Calculated properties

Compound; Symmetry; Case; Functional; Remark; Result
RbNiBr3; P63/mmc; (10-10) surface, 6.3 Å film; HSE06; not the ground state; ionization energy 6.2 eV
CrWCN; P3m1; O substituting for N, 1 in 9; GGA-PBEsol; -; substitution energy -0.4 eV